Computed values

Q: What does r2SCAN shifted to the HSE06 gap give for CuZn2WO6 (P2_1/c)?
A: The principal refractive index at 589 nm (axis inclined 42° to c) is 2.26, the real part of the refractive index for E ∥ b at 589 nm is 2.42 and the refractive index for 589 nm light polarised at an angle of 11° to the a-axis is 2.49.

Task: estimate the r2SCAN shifted to the HSE06 gap result for DyTmCu2O4 (P-3m1).
Answer: n⊥c (λ = 589 nm) 2.21 and refractive index at 589 nm for light polarized along c 2.02

Task: estimate the r2SCAN+rVV10 shifted to the HSE06 gap result for Rb2Na2PuSe4 (C2/m).
Answer: principal refractive index at 589 nm (axis close to the bc-plane normal) 2.08, refractive index n at 17° from [010] (λ = 589 nm) 2.57 and principal refractive index at 589 nm (axis inclined 17° to c) 2.45

Q: What does r2SCAN+rVV10 shifted to the HSE06 gap give for C8H6F8N4O8 (P2_1/c)?
A: The real part of the refractive index for E ∥ b at 589 nm is 1.47, the principal refractive index at 589 nm (axis inclined 7° to c) is 1.59 and the principal refractive index at 589 nm (axis close to the bc-plane normal) is 1.67.

Q: What does r2SCAN shifted to the HSE06 gap give for LiSr2TaN3F (Pbca)?
A: The RI at 589 nm (along a) is 2.19, the real part of the refractive index for E ∥ b at 589 nm is 2.23 and the refractive index at 589 nm for light polarized along c is 2.22.

Task: estimate the r2SCAN+rVV10 shifted to the HSE06 gap result for Rb2CaSn2Se4 (C2/m).
Answer: principal refractive index at 589 nm (axis inclined 28° to c) 2.52, refractive index for 589 nm light polarised at an angle of 56° to the a-axis 2.63 and real part of the refractive index for E ∥ b at 589 nm 5.44

Q: What does r2SCAN+U shifted to the HSE06 gap give for GdFeTeO6 (P-31c)?
A: The n⊥c (λ = 589 nm) is 2.03 and the refractive index at 589 nm for light polarized along c is 1.96.

Q: What does r2SCAN+rVV10 shifted to the HSE06 gap give for RbMgRhCl6 (P312)?
A: The n⊥c (λ = 589 nm) is 1.85 and the refractive index at 589 nm for light polarized along c is 1.80.

Task: estimate the r2SCAN+rVV10 shifted to the HSE06 gap result for Cs3Fe2S4 (Pnma).
Answer: RI at 589 nm (along a) 2.13, real part of the refractive index for E ∥ b at 589 nm 2.45 and refractive index at 589 nm for light polarized along c 2.13

Task: estimate the r2SCAN+rVV10 shifted to the HSE06 gap result for C14H18N2S6 (P-1).
Answer: refractive index n at 13° from [010] (λ = 589 nm) 1.74, refractive index for 589 nm light polarised at an angle of 27° to the a-axis 2.07 and principal refractive index at 589 nm (axis inclined 18° to c) 5.35

Q: What does r2SCAN+U+rVV10 shifted to the HSE06 gap give for LiMoBr6 (C2/m)?
A: The real part of the refractive index for E ∥ b at 589 nm is 1.59, the principal refractive index at 589 nm (axis close to the bc-plane normal) is 2.14 and the principal refractive index at 589 nm (axis inclined 4° to c) is 2.79.

Task: estimate the r2SCAN shifted to the HSE06 gap result for Si(SeO3)2 (P2_1/c).
Answer: real part of the refractive index for E ∥ b at 589 nm 1.81, n(589 nm) nearly ⊥ ab 1.82 and refractive index for 589 nm light polarised at an angle of 8° to the a-axis 1.90

Q: What does r2SCAN+U shifted to the HSE06 gap give for Cu3V2F12·12H2O (P-1)?
A: The principal refractive index at 589 nm (axis inclined 26° to c) is 1.49, the refractive index for 589 nm light polarised at an angle of 24° to the a-axis is 1.50 and the refractive index n at 12° from [010] (λ = 589 nm) is 1.52.

Task: estimate the r2SCAN+rVV10 shifted to the HSE06 gap result for Cs2CeCl4F2 (C2/m).
Answer: principal refractive index at 589 nm (axis inclined 49° to c) 1.66, refractive index for 589 nm light polarised at an angle of 39° to the a-axis 1.78 and real part of the refractive index for E ∥ b at 589 nm 1.80

Task: estimate the r2SCAN shifted to the HSE06 gap result for LaPaSi2O8 (I-4m2).
Answer: n⊥c (λ = 589 nm) 1.91 and refractive index at 589 nm for light polarized along c 2.00

Q: What does r2SCAN shifted to the HSE06 gap give for BaLa4Cu5O12 (P4/m)?
A: The n⊥c (λ = 589 nm) is 2.53 and the refractive index at 589 nm for light polarized along c is 2.84.

Q: What does r2SCAN+rVV10 shifted to the HSE06 gap give for Ra3PoSe2 (P-3m1)?
A: The n⊥c (λ = 589 nm) is 2.51 and the refractive index at 589 nm for light polarized along c is 2.50.

Task: estimate the r2SCAN shifted to the HSE06 gap with spin–orbit coupling result for KBiGeS3 (P21/m).
Answer: principal refractive index at 589 nm (axis inclined 36° to c) 2.89, refractive index for 589 nm light polarised at an angle of 53° to the a-axis 3.45 and real part of the refractive index for E ∥ b at 589 nm 4.44

Q: What does r2SCAN shifted to the HSE06 gap give for Ag5VS4Br2 (Amm2)?
A: The RI at 589 nm (along a) is 3.90, the real part of the refractive index for E ∥ b at 589 nm is 3.08 and the refractive index at 589 nm for light polarized along c is 3.32.

Task: estimate the r2SCAN+rVV10 shifted to the HSE06 gap result for Cs2PaSe3 (Cmcm).
Answer: RI at 589 nm (along a) 2.05, real part of the refractive index for E ∥ b at 589 nm 2.32 and refractive index at 589 nm for light polarized along c 2.05

Task: estimate the r2SCAN+rVV10 shifted to the HSE06 gap result for Tl5Se2I (I4/mcm).
Answer: n⊥c (λ = 589 nm) 4.47 and refractive index at 589 nm for light polarized along c 3.86

Q: What does r2SCAN+U shifted to the HSE06 gap give for NiGaTeO6 (P-31c)?
A: The n⊥c (λ = 589 nm) is 1.38 and the refractive index at 589 nm for light polarized along c is 0.63.

Task: estimate the r2SCAN+rVV10 shifted to the HSE06 gap result for Ba2Mn2Bi2O (P6_3/mmc).
Answer: n⊥c (λ = 589 nm) 4.44 and refractive index at 589 nm for light polarized along c 3.33

Task: estimate the r2SCAN+rVV10 shifted to the HSE06 gap result for SbPoCl (P3m1).
Answer: n⊥c (λ = 589 nm) 4.80 and refractive index at 589 nm for light polarized along c 3.67